Computed values

* FeCoPt2O6 (Cmmm): HSE06 hybrid DFT highest spin moment of any atom 3.703 Bohr magnetons
* In3As2Sb (P-3m1), neutral In-on-As antisite, 24-atom cell, from the pure elements: DFT (PBEsol) ΔEf 0.53 eV
* RbMnI3 (P-1), Vac(I)[0] (2-fold site), periodic cell with 30 atoms: HSE06 hybrid DFT (remark: doubtful) calculated maximum bandgap in the neighbourhood of the Fermi energy 2.237 eV
* Ba3TaSn2O9 (P4/mmm), Ta(i)[0], periodic cell with 30 atoms: r2SCAN meta-GGA maximum host-atom displacement Δr_max 1.624 Å
* MoPt2Cu (P4/mmm), (110) facet, 5.8 Å thick film: SOGGA calculated bandgap energy 0.00 eV
* V5Se2S2 (C2/m), (001) facet, 12.9 Å thick film: r2SCAN meta-GGA average DOS within approximately ±0.2 eV of the Fermi level 0.809 states/eV per atom
* MgLa2Cu4Si3 (P-4m2), Ca(Mg), 1 of 4 replaced: r2SCAN+SOC (remark: doubtful: it includes the strain energy of another functional's geometry) energy of substitution 0.69 eV
* Na4AgI5 (R-3m), (11-20) surface, 6.7 Å film: HSE06 hybrid DFT valence band maximum below the vacuum level 5.67 eV